Computed values

Within HSE06, C_i defect near the interface of nitrided SiO₂ on the (112̄0) face of 4H-SiC (0.9 Å into 4H-SiC from interface 2, configuration with 1 C + 2 Si neighbours in the +2 state and 4 Si neighbours in the -2 state) (remark: one site in one model; the defect moves or rebonds away from this site; this method missed its lab check) is found to have a trap energy ET − EV for the +1/0 transition, with EV of 4H-SiC of 1.14 eV, a +1/0 transition level below the CBM of 4H-SiC of 1.99 eV, a (+1/0) charge transition level above the a-SiO₂ VBM of 3.74 eV and an Ec − E(+1/0), amorphous SiO₂ of 3.74 eV.